Simulation summary

| crystal | symmetry | system | theory | remark | calculated band gap Eg [eV] | experiment |
|---|---|---|---|---|---|---|
| SnGeSeTe | Pmn21, no. 31 | - | PBEsol0 | - | 1.34 | - |
| CsBiN | C2/m, no. 12 | (010) biaxial strain, ε = +2% | HSE | doubtful: it relaxed to a cell whose proportions differ from the given one's by over 8% | 0.00 | - |
| ScAl2 | P63/mmc, no. 194 | - | HSE | - | 0.00 | ScAl2 (C15 (Cu2Mg type), Fd-3m): band gap 0 eV (a metal, no gap) |
| In4AlGaP2As4 | Cm | - | LMBJ | - | 1.03 | - |
| Pt3S2O2Te2 | Cm, no. 8 | - | optPBE-vdW | - | 0.00 | - |
| LiTlCl2 | Cmcm, no. 63 | (010) biaxial strain, ε = -3% | HSE | - | 4.02 | - |
| Mg2V2O7 | C2/m, no. 12 | (100) biaxial strain, ε = -0.5% | AM05 | - | 2.55 | - |
| GeSi5C2 | P3m1, no. 156 | - | r²SCAN | - | 0.00 | - |
| Nb7W | I4/mmm, no. 139 | - | HSEsol | - | 0.00 | - |
| Be2GeTiP4 | I-4, no. 82 | - | DFT-LDA | - | 0.48 | - |
| LiTaIrAl | F-43m, no. 216 | (001) biaxial strain, ε = +1.5% | r2SCANh | - | 1.02 | - |
| CdHg2Zn3S6 | Pmm2, no. 25 | at the lattice parameters of CdHg2Zn3Se6 | HSE | - | 1.44 | - |
| CaLaPdZn2 | C2, no. 5 | - | HSE | - | 0.00 | - |
| Ti3Ag | Pm-3n, no. 223 | (001) biaxial strain, ε = -1% | HSE | - | 0.00 | - |
| Hf2Zr4Ni3Ru3 | I4/mmm, no. 139 | - | r²SCAN | - | 0.00 | - |
| HfTiSi | P4/nmm, no. 129 | - | HSE | - | 0.00 | - |
| L12 TiPd3 | - | (111) biaxial strain, ε = -0.75% | HISS | - | 0.00 | - |
| MgZn5SSe5 | Pm, no. 6 | - | DFT-LDA | - | 1.29 | - |
| BaAg2SnS2Se2 | C2 | -2% biaxial strain in the (001) plane | HSE | - | 1.08 | - |
| Ni3InSn2 | P6/mmm, no. 191 | (0001) biaxial strain, ε = +1.5% | GGA-PBEsol | - | 0.00 | - |
| TaHfMoP3 | R3, no. 146 | - | HSE | - | 0.00 | - |
| In3NAs2 | P3m1, no. 156 | +3% uniaxial strain parallel to [0001] | WC | - | 0.00 | - |
| Ba2SrGa2O6 | C2/m, no. 12 | - | HSE | - | 4.13 | - |
| Pt2Mo-type VNi2 | - | (001) biaxial strain, ε = -1.6% | optB88-vdW | - | 0.00 | - |